Relaxed structures from a DFT study of the reaction GeH3SiH3(g) + H* → GeH3* + SiH4(g) (exchange with a surface group; the molecule's Ge atom gives one of its own H atoms to the leaving group, and takes the surface's) at a surface Ge atom next to Si on H-covered Si(001)-2×1

They can include metastable forms, forms that only their symmetry keeps from distorting, and reference structures, such as a clean host or a free molecule. Many lattices were held, and may come from another functional. Learned potentials proposed many of the starting structures, and made any amorphous part.

A slab (2 Ge, 54 H and 112 Si atoms), relaxed in r2SCAN+rVV10 with the first 64 atoms held:
168
Lattice="15.3748 0 0 0 15.3748 0 0 0 27.5" pbc="T T F"
H 1.922 0.789 6
H 5.766 0.789 6
H 9.609 0.789 6
H 13.453 0.789 6
H 1.922 3.055 6
H 5.766 3.055 6
H 9.609 3.055 6
H 13.453 3.055 6
H 1.922 4.633 6
H 5.766 4.633 6
H 9.609 4.633 6
H 13.453 4.633 6
H 1.922 6.899 6
H 5.766 6.899 6
H 9.609 6.899 6
H 13.453 6.899 6
H 1.922 8.476 6
H 5.766 8.476 6
H 9.609 8.476 6
H 13.453 8.476 6
H 1.922 10.742 6
H 5.766 10.742 6
H 9.609 10.742 6
H 13.453 10.742 6
H 1.922 12.32 6
H 5.766 12.32 6
H 9.609 12.32 6
H 13.453 12.32 6
H 1.922 14.586 6
H 5.766 14.586 6
H 9.609 14.586 6
H 13.453 14.586 6
Si 1.922 1.922 6.968
Si 5.766 1.922 6.968
Si 9.609 1.922 6.968
Si 13.453 1.922 6.968
Si 1.922 5.766 6.968
Si 5.766 5.766 6.968
Si 9.609 5.766 6.968
Si 13.453 5.766 6.968
Si 1.922 9.609 6.968
Si 5.766 9.609 6.968
Si 9.609 9.609 6.968
Si 13.453 9.609 6.968
Si 1.922 13.453 6.968
Si 5.766 13.453 6.968
Si 9.609 13.453 6.968
Si 13.453 13.453 6.968
Si 0 1.922 8.327
Si 3.844 1.922 8.327
Si 7.687 1.922 8.327
Si 11.531 1.922 8.327
Si 0 5.766 8.327
Si 3.844 5.766 8.327
Si 7.687 5.766 8.327
Si 11.531 5.766 8.327
Si 0 9.609 8.327
Si 3.844 9.609 8.327
Si 7.687 9.609 8.327
Si 11.531 9.609 8.327
Si 0 13.453 8.327
Si 3.844 13.453 8.327
Si 7.687 13.453 8.327
Si 11.531 13.453 8.327
Si 3.878 0 9.684
Si 7.653 0 9.684
Si 11.563 -0.001 9.68
Si 15.343 -0.001 9.681
Si 3.877 3.843 9.683
Si 7.655 3.844 9.685
Si 11.563 3.843 9.682
Si 15.343 3.843 9.682
Si 3.878 7.687 9.684
Si 7.653 7.687 9.684
Si 11.56 7.688 9.683
Si 15.342 7.688 9.681
Si 3.876 11.531 9.682
Si 7.655 11.531 9.684
Si 11.564 11.531 9.682
Si 15.342 11.531 9.682
Si 1.923 0 10.954
Si 9.609 0 10.952
Si 1.923 3.843 10.956
Si 9.61 3.844 10.958
Si 1.922 7.688 10.954
Si 9.606 7.687 10.958
Si 1.922 11.531 10.955
Si 9.61 11.529 10.956
Si 5.765 0.003 11.128
Si 5.765 3.841 11.125
Si 13.453 3.843 11.119
Si 5.766 7.685 11.129
Si 13.452 7.691 11.117
Si 5.765 11.532 11.122
Si 13.453 11.531 11.121
Si 13.453 15.371 11.116
Si 1.923 1.921 12.27
Si 9.609 1.919 12.268
Si 1.92 5.767 12.268
Si 9.608 5.766 12.274
Si 1.922 9.609 12.269
Si 9.607 9.609 12.275
Si 1.922 13.453 12.268
Si 9.61 13.453 12.266
Si 5.765 1.924 12.534
Si 13.453 1.916 12.513
Si 5.763 5.759 12.53
Si 13.453 5.77 12.512
Si 5.763 9.611 12.525
Si 13.453 9.61 12.522
Si 5.765 13.454 12.524
Si 13.453 13.452 12.521
Si 0.104 1.916 13.753
Si 3.731 1.923 13.773
Si 7.801 1.917 13.769
Si 11.428 1.915 13.753
Si 7.796 5.743 13.766
Si 0.102 5.771 13.752
Si 3.729 5.765 13.767
Si 11.43 5.769 13.756
Si 0.109 9.609 13.761
Si 3.732 9.608 13.763
Si 7.793 9.629 13.763
Si 11.424 9.611 13.765
Si 0.109 13.452 13.76
Si 3.733 13.453 13.762
Si 7.798 13.458 13.759
Si 11.422 13.453 13.759
Si 0.715 -0.001 14.979
Si 10.817 -0.001 14.979
Si 0.691 3.845 14.965
Si 3.091 3.846 14.974
Si 8.44 3.832 14.974
Si 10.84 3.842 14.967
Si 0.715 7.686 14.979
Si 3.124 7.687 14.984
Ge 8.401 7.687 15.026
Si 10.849 7.687 14.99
Si 0.717 11.531 14.979
Si 3.124 11.531 14.98
Si 8.405 11.543 14.981
Si 10.813 11.534 14.981
Si 3.122 15.372 14.984
Si 8.41 15.372 14.983
H 5.76 2.439 16.331
H 0.177 0 16.371
H 11.355 0 16.371
H 0.158 3.846 16.359
H 7.958 3.846 16.384
H 11.372 3.84 16.361
H 3.572 3.862 16.384
H 0.177 7.684 16.371
H 3.653 7.69 16.379
H 11.398 7.684 16.377
H 0.182 11.531 16.372
H 3.658 11.532 16.374
H 7.87 11.542 16.375
H 11.348 11.537 16.374
H 3.651 15.363 16.379
H 7.878 15.363 16.377
H 7.852 7.689 16.462
Si 5.772 2.501 17.814
H 6.981 5.52 18.164
H 4.566 1.8 18.324
H 6.985 1.8 18.305
H 4.512 5.478 18.256
Ge 5.776 4.717 18.647
H 5.832 4.657 20.173

A slab (2 Ge, 54 H and 112 Si atoms), relaxed in r2SCAN+rVV10 with the first 64 atoms held:
168
Lattice="15.3748 0 0 0 15.3748 0 0 0 27.5" pbc="T T F"
H 1.922 0.789 6
H 5.766 0.789 6
H 9.609 0.789 6
H 13.453 0.789 6
H 1.922 3.055 6
H 5.766 3.055 6
H 9.609 3.055 6
H 13.453 3.055 6
H 1.922 4.633 6
H 5.766 4.633 6
H 9.609 4.633 6
H 13.453 4.633 6
H 1.922 6.899 6
H 5.766 6.899 6
H 9.609 6.899 6
H 13.453 6.899 6
H 1.922 8.476 6
H 5.766 8.476 6
H 9.609 8.476 6
H 13.453 8.476 6
H 1.922 10.742 6
H 5.766 10.742 6
H 9.609 10.742 6
H 13.453 10.742 6
H 1.922 12.32 6
H 5.766 12.32 6
H 9.609 12.32 6
H 13.453 12.32 6
H 1.922 14.586 6
H 5.766 14.586 6
H 9.609 14.586 6
H 13.453 14.586 6
Si 1.922 1.922 6.968
Si 5.766 1.922 6.968
Si 9.609 1.922 6.968
Si 13.453 1.922 6.968
Si 1.922 5.766 6.968
Si 5.766 5.766 6.968
Si 9.609 5.766 6.968
Si 13.453 5.766 6.968
Si 1.922 9.609 6.968
Si 5.766 9.609 6.968
Si 9.609 9.609 6.968
Si 13.453 9.609 6.968
Si 1.922 13.453 6.968
Si 5.766 13.453 6.968
Si 9.609 13.453 6.968
Si 13.453 13.453 6.968
Si 0 1.922 8.327
Si 3.844 1.922 8.327
Si 7.687 1.922 8.327
Si 11.531 1.922 8.327
Si 0 5.766 8.327
Si 3.844 5.766 8.327
Si 7.687 5.766 8.327
Si 11.531 5.766 8.327
Si 0 9.609 8.327
Si 3.844 9.609 8.327
Si 7.687 9.609 8.327
Si 11.531 9.609 8.327
Si 0 13.453 8.327
Si 3.844 13.453 8.327
Si 7.687 13.453 8.327
Si 11.531 13.453 8.327
Si 3.878 0 9.683
Si 7.652 0 9.683
Si 11.563 -0.001 9.678
Si 15.343 -0.001 9.678
Si 3.878 3.844 9.685
Si 7.654 3.845 9.687
Si 11.561 3.845 9.683
Si 15.345 3.845 9.683
Si 3.88 7.686 9.687
Si 7.652 7.686 9.686
Si 11.558 7.687 9.684
Si 15.345 7.687 9.682
Si 3.877 11.532 9.681
Si 7.656 11.531 9.682
Si 11.565 11.532 9.68
Si 15.342 11.532 9.68
Si 9.609 -0.001 10.95
Si 1.922 -0.001 10.951
Si 1.924 3.849 10.959
Si 9.609 3.85 10.961
Si 1.924 7.684 10.957
Si 9.604 7.683 10.962
Si 1.922 11.532 10.952
Si 9.612 11.53 10.953
Si 5.765 0.004 11.128
Si 5.765 3.847 11.131
Si 13.453 3.844 11.117
Si 5.767 7.678 11.136
Si 13.452 7.692 11.114
Si 5.765 11.531 11.121
Si 13.454 11.532 11.118
Si 13.453 15.368 11.111
Si 1.919 1.921 12.264
Si 9.612 1.92 12.264
Si 1.931 5.767 12.282
Si 9.597 5.766 12.289
Si 1.92 9.61 12.264
Si 9.61 9.61 12.269
Si 1.921 13.453 12.266
Si 9.611 13.454 12.265
Si 5.765 1.927 12.533
Si 13.453 1.912 12.504
Si 13.452 5.771 12.509
Si 5.764 9.61 12.523
Si 13.453 9.612 12.517
Si 5.765 13.454 12.522
Si 13.453 13.452 12.519
Si 5.763 5.757 12.551
Si 0.098 1.912 13.745
Si 11.433 1.913 13.746
Si 3.725 1.925 13.766
Si 7.806 1.919 13.764
Si 7.789 5.743 13.801
Si 0.1 5.773 13.751
Si 3.736 5.763 13.8
Si 11.432 5.771 13.755
Si 0.107 9.611 13.756
Si 3.731 9.611 13.757
Si 7.796 9.633 13.755
Si 11.426 9.613 13.759
Si 0.109 13.452 13.758
Si 3.733 13.452 13.759
Si 7.798 13.457 13.757
Si 11.423 13.452 13.758
Si 0.711 0 14.975
Si 10.821 0 14.975
Si 0.671 3.84 14.96
Si 3.069 3.838 14.977
Si 8.458 3.825 14.982
Si 10.856 3.837 14.963
Si 0.709 7.691 14.978
Si 3.117 7.699 14.988
Ge 8.409 7.701 15.029
Si 10.857 7.691 14.988
Si 0.716 11.53 14.976
Si 3.123 11.531 14.977
Si 8.407 11.543 14.979
Si 10.814 11.534 14.978
Si 3.118 15.373 14.975
Si 8.414 15.373 14.975
H 5.752 2.264 16.145
H 0.177 0.002 16.369
H 11.355 0.003 16.369
H 0.137 3.834 16.354
H 3.526 3.805 16.399
H 8.001 3.786 16.403
H 11.391 3.83 16.357
H 0.167 7.694 16.368
H 3.638 7.741 16.386
H 11.409 7.695 16.374
H 0.18 11.53 16.37
H 3.657 11.53 16.371
H 7.87 11.54 16.372
H 11.35 11.536 16.372
H 3.651 15.366 16.371
H 7.881 15.365 16.371
H 7.868 7.747 16.469
Ge 5.767 5.588 16.99
Si 5.74 2.474 17.605
H 5.806 3.948 17.96
H 4.618 5.859 18.048
H 6.934 5.856 18.028
H 6.936 1.89 18.247
H 4.487 1.99 18.219

A slab (2 Ge, 54 H and 112 Si atoms), relaxed in r2SCAN+rVV10 with the first 64 atoms held:
168
Lattice="15.3748 0 0 0 15.3748 0 0 0 27.5" pbc="T T F"
H 1.922 0.789 6
H 5.766 0.789 6
H 9.609 0.789 6
H 13.453 0.789 6
H 1.922 3.055 6
H 5.766 3.055 6
H 9.609 3.055 6
H 13.453 3.055 6
H 1.922 4.633 6
H 5.766 4.633 6
H 9.609 4.633 6
H 13.453 4.633 6
H 1.922 6.899 6
H 5.766 6.899 6
H 9.609 6.899 6
H 13.453 6.899 6
H 1.922 8.476 6
H 5.766 8.476 6
H 9.609 8.476 6
H 13.453 8.476 6
H 1.922 10.742 6
H 5.766 10.742 6
H 9.609 10.742 6
H 13.453 10.742 6
H 1.922 12.32 6
H 5.766 12.32 6
H 9.609 12.32 6
H 13.453 12.32 6
H 1.922 14.586 6
H 5.766 14.586 6
H 9.609 14.586 6
H 13.453 14.586 6
Si 1.922 1.922 6.968
Si 5.766 1.922 6.968
Si 9.609 1.922 6.968
Si 13.453 1.922 6.968
Si 1.922 5.766 6.968
Si 5.766 5.766 6.968
Si 9.609 5.766 6.968
Si 13.453 5.766 6.968
Si 1.922 9.609 6.968
Si 5.766 9.609 6.968
Si 9.609 9.609 6.968
Si 13.453 9.609 6.968
Si 1.922 13.453 6.968
Si 5.766 13.453 6.968
Si 9.609 13.453 6.968
Si 13.453 13.453 6.968
Si 0 1.922 8.327
Si 3.844 1.922 8.327
Si 7.687 1.922 8.327
Si 11.531 1.922 8.327
Si 0 5.766 8.327
Si 3.844 5.766 8.327
Si 7.687 5.766 8.327
Si 11.531 5.766 8.327
Si 0 9.609 8.327
Si 3.844 9.609 8.327
Si 7.687 9.609 8.327
Si 11.531 9.609 8.327
Si 0 13.453 8.327
Si 3.844 13.453 8.327
Si 7.687 13.453 8.327
Si 11.531 13.453 8.327
Si 3.878 0 9.682
Si 7.653 0 9.682
Si 11.561 -0.001 9.679
Si 3.877 3.844 9.685
Si 7.655 3.845 9.686
Si 11.561 3.844 9.683
Si 15.345 3.844 9.682
Si 3.879 7.686 9.686
Si 7.653 7.686 9.686
Si 11.559 7.687 9.683
Si 15.345 7.687 9.682
Si 3.877 11.531 9.682
Si 7.656 11.531 9.682
Si 11.565 11.532 9.681
Si 15.343 11.532 9.68
Si 15.341 15.373 9.678
Si 1.92 15.371 10.948
Si 9.608 0.001 10.953
Si 1.923 3.848 10.958
Si 9.608 3.849 10.961
Si 1.924 7.682 10.957
Si 9.605 7.684 10.961
Si 1.922 11.53 10.953
Si 9.612 11.531 10.954
Si 5.765 0.003 11.125
Si 5.765 3.848 11.129
Si 13.454 3.844 11.118
Si 5.766 7.678 11.134
Si 13.452 7.691 11.115
Si 5.766 11.531 11.121
Si 13.455 11.532 11.119
Si 13.451 15.369 11.112
Si 1.915 1.917 12.258
Si 9.609 1.922 12.267
Si 1.933 5.766 12.283
Si 9.597 5.767 12.286
Si 1.92 9.608 12.265
Si 9.61 9.611 12.269
Si 1.921 13.452 12.266
Si 9.61 13.454 12.266
Si 5.765 1.926 12.529
Si 13.449 1.913 12.506
Si 5.763 5.758 12.549
Si 13.453 5.77 12.511
Si 5.767 9.61 12.523
Si 13.455 9.612 12.518
Si 5.766 13.454 12.523
Si 13.453 13.452 12.52
Si 0.097 1.91 13.743
Si 11.429 1.916 13.75
Si 3.723 1.918 13.754
Si 7.801 1.922 13.768
Si 7.789 5.749 13.795
Si 0.102 5.772 13.751
Si 3.738 5.757 13.804
Si 11.431 5.77 13.753
Si 0.109 9.608 13.759
Si 3.733 9.61 13.755
Si 7.798 9.633 13.757
Si 11.428 9.615 13.758
Si 0.109 13.45 13.759
Si 3.734 13.45 13.76
Si 7.798 13.458 13.759
Si 11.423 13.453 13.759
Si 0.712 -0.001 14.975
Si 8.411 0 14.977
Si 10.818 0.001 14.977
Si 0.672 3.836 14.957
Si 3.067 3.823 14.968
Si 8.447 3.833 14.982
Si 10.847 3.841 14.966
Si 0.711 7.687 14.983
Si 3.121 7.698 14.984
Ge 8.416 7.701 15.03
Si 10.862 7.692 14.984
Si 0.717 11.529 14.978
Si 3.124 11.528 14.978
Si 8.407 11.544 14.98
Si 10.815 11.534 14.979
Si 3.119 15.372 14.974
H 5.744 2.264 16.248
H 0.179 0.003 16.37
H 3.654 0.001 16.369
H 11.352 0.004 16.371
H 0.143 3.83 16.353
H 3.517 3.759 16.388
H 7.985 3.818 16.402
H 11.379 3.835 16.361
H 0.175 7.689 16.376
H 11.418 7.695 16.369
H 3.653 7.751 16.383
H 0.183 11.53 16.372
H 3.66 11.527 16.371
H 7.872 11.54 16.373
H 11.351 11.536 16.372
H 7.878 15.367 16.373
H 7.884 7.739 16.471
Ge 5.545 5.7 16.955
Si 5.76 2.587 17.688
H 5.928 4.079 17.9
H 4.264 5.711 17.883
H 6.507 6.206 18.111
H 6.942 2.004 18.358
H 4.501 2.204 18.357

A slab (2 Ge, 54 H and 112 Si atoms), relaxed in r2SCAN+rVV10 with the first 64 atoms held:
168
Lattice="15.3748 0 0 0 15.3748 0 0 0 27.5" pbc="T T F"
H 1.922 0.789 6
H 5.766 0.789 6
H 9.609 0.789 6
H 13.453 0.789 6
H 1.922 3.055 6
H 5.766 3.055 6
H 9.609 3.055 6
H 13.453 3.055 6
H 1.922 4.633 6
H 5.766 4.633 6
H 9.609 4.633 6
H 13.453 4.633 6
H 1.922 6.899 6
H 5.766 6.899 6
H 9.609 6.899 6
H 13.453 6.899 6
H 1.922 8.476 6
H 5.766 8.476 6
H 9.609 8.476 6
H 13.453 8.476 6
H 1.922 10.742 6
H 5.766 10.742 6
H 9.609 10.742 6
H 13.453 10.742 6
H 1.922 12.32 6
H 5.766 12.32 6
H 9.609 12.32 6
H 13.453 12.32 6
H 1.922 14.586 6
H 5.766 14.586 6
H 9.609 14.586 6
H 13.453 14.586 6
Si 1.922 1.922 6.968
Si 5.766 1.922 6.968
Si 9.609 1.922 6.968
Si 13.453 1.922 6.968
Si 1.922 5.766 6.968
Si 5.766 5.766 6.968
Si 9.609 5.766 6.968
Si 13.453 5.766 6.968
Si 1.922 9.609 6.968
Si 5.766 9.609 6.968
Si 9.609 9.609 6.968
Si 13.453 9.609 6.968
Si 1.922 13.453 6.968
Si 5.766 13.453 6.968
Si 9.609 13.453 6.968
Si 13.453 13.453 6.968
Si 0 1.922 8.327
Si 3.844 1.922 8.327
Si 7.687 1.922 8.327
Si 11.531 1.922 8.327
Si 0 5.766 8.327
Si 3.844 5.766 8.327
Si 7.687 5.766 8.327
Si 11.531 5.766 8.327
Si 0 9.609 8.327
Si 3.844 9.609 8.327
Si 7.687 9.609 8.327
Si 11.531 9.609 8.327
Si 0 13.453 8.327
Si 3.844 13.453 8.327
Si 7.687 13.453 8.327
Si 11.531 13.453 8.327
Si 3.877 0 9.682
Si 7.655 0 9.682
Si 11.564 0 9.681
Si 15.341 -0.001 9.681
Si 3.877 3.844 9.683
Si 7.654 3.845 9.685
Si 11.559 3.844 9.683
Si 15.339 3.841 9.677
Si 3.878 7.687 9.685
Si 7.656 7.687 9.685
Si 11.559 7.687 9.686
Si 15.342 7.688 9.682
Si 3.879 11.531 9.683
Si 7.657 11.531 9.684
Si 11.564 11.532 9.68
Si 15.346 11.532 9.681
Si 1.918 3.837 10.946
Si 9.61 0.001 10.953
Si 9.607 3.85 10.961
Si 1.921 7.683 10.955
Si 9.606 7.684 10.966
Si 1.926 11.53 10.956
Si 9.612 11.531 10.956
Si 1.921 15.371 10.952
Si 5.765 0.001 11.122
Si 13.453 0 11.121
Si 13.452 3.839 11.115
Si 5.765 3.85 11.128
Si 5.768 7.685 11.128
Si 13.451 7.687 11.12
Si 5.768 11.531 11.124
Si 13.456 11.537 11.114
Si 1.917 1.919 12.263
Si 9.61 1.924 12.266
Si 1.913 5.754 12.26
Si 9.594 5.766 12.29
Si 1.924 9.605 12.27
Si 9.612 9.611 12.274
Si 1.924 13.452 12.27
Si 9.611 13.455 12.267
Si 5.766 1.923 12.522
Si 13.451 1.921 12.521
Si 5.767 5.77 12.54
Si 13.448 5.757 12.512
Si 5.777 9.608 12.527
Si 13.454 9.618 12.509
Si 5.767 13.454 12.524
Si 13.454 13.454 12.522
Si 0.099 5.754 13.75
Si 0.107 1.919 13.758
Si 3.731 1.921 13.752
Si 7.798 1.92 13.759
Si 11.421 1.924 13.76
Si 3.724 5.748 13.758
Si 7.786 5.76 13.801
Si 11.428 5.76 13.757
Si 0.103 9.618 13.754
Si 3.744 9.62 13.761
Si 7.805 9.632 13.77
Si 11.436 9.621 13.755
Si 0.11 13.453 13.761
Si 3.736 13.452 13.763
Si 7.8 13.46 13.761
Si 11.423 13.456 13.76
Si 3.091 7.683 14.919
Si 0.718 0 14.979
Si 3.125 0.002 14.978
Si 8.409 0.004 14.979
Si 10.815 0.003 14.978
Si 0.711 3.84 14.978
Si 3.116 3.831 14.983
Si 8.407 3.831 14.987
Si 10.816 3.843 14.984
Si 0.681 7.686 14.961
Ge 8.449 7.702 15.034
Si 10.887 7.693 14.974
Si 0.717 11.532 14.981
Si 3.124 11.533 14.987
Si 8.41 11.548 14.985
Si 10.818 11.537 14.981
H 0.187 0.002 16.374
H 3.658 0.009 16.372
H 7.876 0.003 16.373
H 11.348 0.004 16.373
H 0.173 3.841 16.37
H 3.654 3.806 16.372
H 7.879 3.8 16.384
H 11.352 3.839 16.377
H 0.183 7.684 16.368
H 11.438 7.69 16.362
H 3.444 7.753 16.415
H 0.181 11.529 16.374
H 3.66 11.529 16.379
H 7.876 11.549 16.379
H 11.356 11.538 16.373
H 7.978 7.756 16.494
Ge 5.196 6.838 16.657
H 5.356 8.086 17.611
H 4.292 6.025 17.663
H 6.855 6.012 17.732
H 6.193 3.904 18.71
Si 6.946 5.152 18.96
H 8.385 4.864 19.16
H 6.396 5.886 20.118

A slab (2 Ge, 54 H and 112 Si atoms), relaxed in r2SCAN+rVV10 with the first 64 atoms held:
168
Lattice="15.3748 0 0 0 15.3748 0 0 0 27.5" pbc="T T F"
H 1.922 0.789 6
H 5.766 0.789 6
H 9.609 0.789 6
H 13.453 0.789 6
H 1.922 3.055 6
H 5.766 3.055 6
H 9.609 3.055 6
H 13.453 3.055 6
H 1.922 4.633 6
H 5.766 4.633 6
H 9.609 4.633 6
H 13.453 4.633 6
H 1.922 6.899 6
H 5.766 6.899 6
H 9.609 6.899 6
H 13.453 6.899 6
H 1.922 8.476 6
H 5.766 8.476 6
H 9.609 8.476 6
H 13.453 8.476 6
H 1.922 10.742 6
H 5.766 10.742 6
H 9.609 10.742 6
H 13.453 10.742 6
H 1.922 12.32 6
H 5.766 12.32 6
H 9.609 12.32 6
H 13.453 12.32 6
H 1.922 14.586 6
H 5.766 14.586 6
H 9.609 14.586 6
H 13.453 14.586 6
Si 1.922 1.922 6.968
Si 5.766 1.922 6.968
Si 9.609 1.922 6.968
Si 13.453 1.922 6.968
Si 1.922 5.766 6.968
Si 5.766 5.766 6.968
Si 9.609 5.766 6.968
Si 13.453 5.766 6.968
Si 1.922 9.609 6.968
Si 5.766 9.609 6.968
Si 9.609 9.609 6.968
Si 13.453 9.609 6.968
Si 1.922 13.453 6.968
Si 5.766 13.453 6.968
Si 9.609 13.453 6.968
Si 13.453 13.453 6.968
Si 0 1.922 8.327
Si 3.844 1.922 8.327
Si 7.687 1.922 8.327
Si 11.531 1.922 8.327
Si 0 5.766 8.327
Si 3.844 5.766 8.327
Si 7.687 5.766 8.327
Si 11.531 5.766 8.327
Si 0 9.609 8.327
Si 3.844 9.609 8.327
Si 7.687 9.609 8.327
Si 11.531 9.609 8.327
Si 0 13.453 8.327
Si 3.844 13.453 8.327
Si 7.687 13.453 8.327
Si 11.531 13.453 8.327
Si 3.878 0 9.684
Si 7.654 0 9.684
Si 11.563 0 9.682
Si 15.344 0 9.682
Si 3.878 3.843 9.683
Si 7.656 3.844 9.685
Si 11.564 3.842 9.681
Si 15.342 3.842 9.679
Si 3.878 7.687 9.685
Si 7.656 7.687 9.685
Si 11.559 7.688 9.685
Si 15.339 7.688 9.68
Si 3.878 11.531 9.682
Si 7.657 11.531 9.684
Si 11.565 11.532 9.68
Si 15.341 11.533 9.678
Si 1.919 11.536 10.948
Si 1.923 0.001 10.956
Si 9.609 0.001 10.956
Si 1.92 3.837 10.95
Si 9.612 3.846 10.958
Si 1.918 7.688 10.951
Si 9.606 7.688 10.965
Si 9.613 11.528 10.956
Si 5.766 0.002 11.129
Si 13.453 -0.001 11.12
Si 5.767 3.843 11.125
Si 13.455 3.841 11.117
Si 5.768 7.687 11.128
Si 13.451 7.689 11.121
Si 5.767 11.53 11.123
Si 13.455 11.534 11.117
Si 1.925 1.921 12.273
Si 9.607 1.923 12.272
Si 1.906 5.761 12.256
Si 9.611 5.764 12.278
Si 1.906 9.615 12.258
Si 9.61 9.612 12.279
Si 1.922 13.453 12.267
Si 9.61 13.452 12.268
Si 5.766 1.924 12.534
Si 13.453 1.92 12.518
Si 5.769 5.764 12.528
Si 13.454 5.762 12.514
Si 5.77 9.61 12.527
Si 13.454 9.615 12.518
Si 5.767 13.451 12.525
Si 13.453 13.453 12.52
Si 3.725 5.746 13.735
Si 3.727 9.63 13.735
Si 0.106 1.918 13.758
Si 3.734 1.922 13.774
Si 7.799 1.919 13.775
Si 11.425 1.92 13.758
Si 7.797 5.741 13.767
Si 0.102 5.764 13.759
Si 11.435 5.764 13.76
Si 0.105 9.612 13.762
Si 7.796 9.636 13.768
Si 11.432 9.615 13.763
Si 0.109 13.452 13.759
Si 3.733 13.452 13.76
Si 7.8 13.455 13.763
Si 11.424 13.453 13.759
Si 3.146 7.688 14.907
Si 10.819 -0.001 14.978
Si 0.703 3.842 14.975
Si 3.105 3.847 14.981
Si 8.425 3.836 14.989
Si 10.83 3.842 14.979
Si 0.71 7.687 14.977
Ge 8.426 7.688 15.003
Si 10.887 7.688 14.99
Si 0.715 11.533 14.98
Si 3.121 11.533 14.982
Si 8.41 11.543 14.992
Si 10.819 11.535 14.984
Si 0.714 15.373 14.978
Si 3.12 15.37 14.982
Si 8.413 15.371 14.983
Ge 5.535 7.682 16.14
H 5.755 2.049 16.329
H 11.355 0 16.371
H 0.169 3.843 16.369
H 11.366 3.835 16.372
H 3.62 3.881 16.38
H 7.919 3.856 16.393
H 0.192 7.686 16.377
H 3.533 7.682 16.41
H 11.429 7.689 16.38
H 0.18 11.534 16.373
H 3.662 11.521 16.372
H 7.875 11.541 16.385
H 11.359 11.542 16.376
H 0.178 15.372 16.371
H 3.646 15.356 16.378
H 7.886 15.356 16.378
H 7.919 7.685 16.48
H 5.484 6.477 17.15
H 5.48 8.833 17.21
Si 5.738 2.362 17.781
H 5.78 3.828 17.973
H 6.919 1.736 18.422
H 4.497 1.816 18.379
